Simulation summary

initially clean Ir(111) after adsorption of 11.8 S atoms per nm², 0.76 nm² surface cell / r²SCAN+rVV10 (remark: a rebuilt layer, which a real surface needn't reach; from a provisional projection) / mean S-Ir ICOHP for added S bonded to 3 Ir: -3.29 eV / mean sulfur–iridium bond order (ICOBI) for added sulfur bound to 3 Ir: 0.52